Computed values

a R-3c TeO3 (11-20)/P3121 Te (10-10) junction was studied in r²SCAN+rVV10, where its W_sep equals 1.23 J/m^2, its minimum distance across the interface d_min equals 1.92 Å and its dipole-induced potential shift at the interface equals 1.39 eV. a F-43m AlAs (100)/F-43m ZnSe (100) junction, fit 2 was studied in r²SCAN+rVV10, where its W_sep equals 2.72 J/m^2, its minimum distance across the interface d_min equals 2.39 Å and its dipole-induced potential shift at the interface equals -0.455 eV. an I4/mmm K2MgH4 (001)/Pnma CaSnO3 (010) junction was studied in r²SCAN+rVV10, where its W_sep equals 1.73 J/m^2, its minimum distance across the interface d_min equals 2.00 Å and its dipole-induced potential shift at the interface equals -3.24 eV. a V (110)/V2C (111) stack was studied in r²SCAN+rVV10, where its W_sep equals 5.02 J/m^2, its work of adhesion (capped at twice the metal surface energy) equals 5.02 J/m^2, its contact angle equals 44.1 deg and its interfacial separation equals 1.27 Å. a R-3m KNdTe2 (10-11)/I-42m Cu2HgSiTe4 (110) junction was studied in r²SCAN+rVV10, where its W_sep equals 0.528 J/m^2, its minimum distance across the interface d_min equals 2.49 Å and its dipole-induced potential shift at the interface equals -1.08 eV. P63/mmc Ti(0001) on Fm-3m SrF2(111) was studied in r²SCAN+rVV10 (remark: this method failed a lab check: work of separation), where its W_sep equals 0.761 J/m^2. an Im-3m Cr (110)/Fd-3m C (110) junction was studied in r²SCAN+rVV10 (remark: this method failed a lab check: work of separation), where its W_sep equals 6.12 J/m^2. a P63mc CdS (11-20)/I-42d CuInS2 (101) junction was studied in r²SCAN+rVV10, where its W_sep equals 0.606 J/m^2, its minimum distance across the interface d_min equals 2.52 Å and its dipole-induced potential shift at the interface equals -0.161 eV. Within r²SCAN+rVV10, Fm-3m Co2MnSi(110) on Fm-3m CdF2(110), fit 2 (remark: this method failed a lab check: work of separation) is found to have a W_sep of 1.36 J/m^2. Within r²SCAN+rVV10, a P-31m BaSb2O6 (10-12)/I41/a AgTcO4 (001) junction is found to have a W_sep of 0.832 J/m^2, a minimum distance across the interface d_min of 2.14 Å and a dipole-induced potential shift at the interface of 0.299 eV. Within r²SCAN+rVV10, a F-43m AlAs (111)A/R3m InSe (0001) junction is found to have a W_sep of 0.417 J/m^2, a minimum distance across the interface d_min of 2.83 Å and a dipole-induced potential shift at the interface of 0.441 eV. Within r²SCAN+rVV10, a P63/mmc TaS2 (0001)/Pm-3m FeNi3 (111) junction is found to have a W_sep of 2.09 J/m^2, a minimum distance across the interface d_min of 2.19 Å and a ΔΦ (film relative to the substrate) of 0.928 eV.